Simulation summary

compound  symmetry  functional  result
TaVCN  P-6  vdW-DF2  density of states within about 0.4 eV of the Fermi level 0.424 states/eV per atom
In<sub>4</sub>AlPAs<sub>4</sub>  Cm  SevenNet-l3i5 (machine-learned potential)  volume 27.7 Å³ per atom